PET-OMAD-S (machine-learned potential) gives tetragonal Ag₅Cu₃ (I4mm, no. 107) an elastic constant C44 of 56.74 GPa, a Poisson's ratio (Voigt–Reuss–Hill average) of 0.358, a longitudinal acoustic velocity (polycrystalline average) of 4.171 km s⁻¹, an isotropic aggregate VS of 1.964 km s⁻¹ and an elastic Debye temperature θD of 268.7 K.
MACE-MPA-0 (machine-learned potential) predicts that tetragonal MnPt₁₄Sn (P4/mmm, no. 123) has an elastic constant C44 of 71.01 GPa, a Poisson's ratio (Voigt–Reuss–Hill average) of 0.384, a longitudinal acoustic velocity (polycrystalline average) of 4.020 km s⁻¹, an isotropic aggregate VS of 1.746 km s⁻¹ and an elastic Debye temperature θD of 234.0 K.
MACE-MPA-0 (machine-learned potential) predicts that tetragonal CsCd₄Bi₃ (P4/mmm, no. 123) has an elastic constant C44 of 1.43 GPa, a Poisson's ratio (Voigt–Reuss–Hill average) of 0.428, a longitudinal acoustic velocity (polycrystalline average) of 1.553 km s⁻¹, an isotropic aggregate VS of 0.552 km s⁻¹ and an elastic Debye temperature θD of 57.01 K.
PET-OMat-S (machine-learned potential) predicts that trigonal LiSmPd₂P₂ (P3̄m1, no. 164) has an elastic constant C44 of 37.50 GPa, a Poisson's ratio (Voigt–Reuss–Hill average) of 0.336, a longitudinal acoustic velocity (polycrystalline average) of 4.752 km s⁻¹, an isotropic aggregate VS of 2.364 km s⁻¹ and an elastic Debye temperature θD of 310.2 K.
PET-MAD-S 1.6+D3(BJ) (machine-learned potential) gives rhombohedral ordered Mg₀.₂₅Hg₀.₇₅Se₀.₂₅Te₀.₇₅ (R3m, no. 160) an elastic constant C44 of 10.38 GPa, a Poisson's ratio (Voigt–Reuss–Hill average) of 0.373, a longitudinal acoustic velocity (polycrystalline average) of 2.914 km s⁻¹, an isotropic aggregate VS of 1.313 km s⁻¹ and an elastic Debye temperature θD of 137.9 K.
PET-OMat-S (machine-learned potential) gives tetragonal AuGaS₂ (P4₂/m, no. 84) an elastic constant C44 of 3.62 GPa, a Poisson's ratio (Voigt–Reuss–Hill average) of 0.230, a longitudinal acoustic velocity (polycrystalline average) of 1.781 km s⁻¹, an isotropic aggregate VS of 1.055 km s⁻¹ and an elastic Debye temperature θD of 109.3 K.
MACE-MPA-0 (machine-learned potential) predicts that rhombohedral Ca₂ZnWO₆ (R3, no. 146) has an elastic constant C44 of 40.58 GPa, a Poisson's ratio (Voigt–Reuss–Hill average) of 0.316, a longitudinal acoustic velocity (polycrystalline average) of 5.433 km s⁻¹, an isotropic aggregate VS of 2.817 km s⁻¹ and an elastic Debye temperature θD of 404.9 K.
PET-OMAD-S (machine-learned potential) gives AlB2N2P (P3m1) an elastic constant C44 of 113.1 GPa, a Poisson's ratio (Voigt–Reuss–Hill average) of 0.265, a longitudinal acoustic velocity (polycrystalline average) of 10.58 km s⁻¹, an isotropic aggregate VS of 5.986 km s⁻¹ and an elastic Debye temperature θD of 939.0 K.
PET-OMat-S (machine-learned potential) gives ScRhNiSn (F-43m) an elastic constant C44 of 65.40 GPa, a Poisson's ratio (Voigt–Reuss–Hill average) of 0.396, a longitudinal acoustic velocity (polycrystalline average) of 4.652 km s⁻¹, an isotropic aggregate VS of 1.930 km s⁻¹ and an elastic Debye temperature θD of 256.9 K.
rVV10 gives tetragonal Ru₂RhCo₄Ni (P4/mmm, no. 123) (remark: doubtful) an elastic constant C44 of 169.2 GPa, a magnetocrystalline anisotropy energy (positive for an easy axis) of -0.070 meV/atom, a Ku of -0.919 MJ/m³, an orbital part of the moment on the most strongly magnetic element of 0.056 μB, a Poisson's ratio (Voigt–Reuss–Hill average) of 0.263 and a longitudinal acoustic velocity (polycrystalline average) of 6.145 km s⁻¹.
PET-MAD-S 1.6+D3(BJ) (machine-learned potential) gives Li5HF4 (R-3m) an elastic constant C44 of 50.60 GPa, a Poisson's ratio (Voigt–Reuss–Hill average) of 0.177, a longitudinal acoustic velocity (polycrystalline average) of 7.667 km s⁻¹, an isotropic aggregate VS of 4.802 km s⁻¹ and an elastic Debye temperature θD of 794.8 K.
PET-OMAD-S (machine-learned potential) gives rhombohedral Hf₂ScN (R3m, no. 160) an elastic constant C44 of 46.01 GPa, a Poisson's ratio (Voigt–Reuss–Hill average) of 0.276, a longitudinal acoustic velocity (polycrystalline average) of 4.391 km s⁻¹, an isotropic aggregate VS of 2.444 km s⁻¹ and an elastic Debye temperature θD of 314.1 K.
PET-OMat-S (machine-learned potential) gives tetragonal NaAgTlAlS₄ (I4̄, no. 82) an elastic constant C44 of 17.77 GPa, a Poisson's ratio (Voigt–Reuss–Hill average) of 0.377, a longitudinal acoustic velocity (polycrystalline average) of 3.790 km s⁻¹, an isotropic aggregate VS of 1.683 km s⁻¹ and an elastic Debye temperature θD of 193.3 K.
PET-OMat-S (machine-learned potential) predicts that hexagonal CeNiPb (P6₃/mmc, no. 194) has an elastic constant C44 of 41.44 GPa and a Poisson's ratio (Voigt–Reuss–Hill average) of 0.373.
PET-MAD-S 1.6 (machine-learned potential) gives InCuGaF6 (P312) an elastic constant C44 of 24.82 GPa, a Poisson's ratio (Voigt–Reuss–Hill average) of 0.380, a longitudinal acoustic velocity (polycrystalline average) of 3.912 km s⁻¹, an isotropic aggregate VS of 1.720 km s⁻¹ and an elastic Debye temperature θD of 241.5 K.
PET-OMAD-S (machine-learned potential) predicts that rhombohedral LaYSbP (R3m, no. 160) has an elastic constant C44 of 52.48 GPa, a Poisson's ratio (Voigt–Reuss–Hill average) of 0.305, a longitudinal acoustic velocity (polycrystalline average) of 4.336 km s⁻¹, an isotropic aggregate VS of 2.295 km s⁻¹ and an elastic Debye temperature θD of 252.7 K.